Computed values

formula  space group  case  functional  result
Ag2CuAlSe4 (silver copper aluminum selenide)  I-4, No. 82  neutral interstitial O atom, 32-atom host supercell  DFT-HSE06  density of states within about 0.4 eV of the Fermi level 0.529 states/eV per atom
Sr2GeAs2  P2_1/c, No. 14  -  DFT-r2SCAN  mean distance from Sr to its 7 nearest neighbours 3.274 Å